Computed values

[PET-OMat-S (machine-learned potential)] Mn3FeCo12 in P4/mmm: volume per atom = 10.2 Å3/atom
[DFT-LDA] Ag2CdPb in Fm-3m: volume per atom = 19.9 Å3/atom